Computed values

[r²SCAN+rVV10] Cs4US4 in No. 121: spontaneous magnetization = 0.065 T